DFT results

With DFT-r2SCAN, we obtain for Sᵢ in cubic ScAl intermetallic in Pm3̄m (lowest-energy site, S coordinated by 2 Al and 4 Sc) a shortest S-Al distance of 2.22 Å, a shortest S-Sc distance of 2.43 Å and a distance of S from the nearest ideal Al site of 1.69 Å.